DFT results

r2SCAN+rVV10 predicts that AlNbB4 [Pmmm] (+2.4% (100) biaxial strain, out-of-plane dimension fixed) has a density of states within about 0.2 eV of the Fermi level of 0.213 states/eV per atom.
DFT (PBEsol) gives Fe5Mn [P2/m] (ε_biax = +1% in the (010) plane) a density of states within about 0.2 eV of the Fermi level of 1.041 states/eV per atom, a spin polarisation near the Fermi level of 46.83 %, a largest spin moment on one atom of 2.246 μB and a mean in-plane stress, positive in tension of 4.071 GPa.
DFT (PBEsol) predicts that CsCl-type CuTi (initial space group P4/mmm) has a density of states within about 0.2 eV of the Fermi level of 1.917 states/eV per atom and a mean Fermi velocity of 1.922 10⁵ m/s.
DFT (PBEsol) predicts that Mo2NbV [P2/m] (using the TaNbMo2 cell parameters) has a density of states within about 0.2 eV of the Fermi level of 0.819 states/eV per atom and a mean Fermi velocity of 4.778 10⁵ m/s.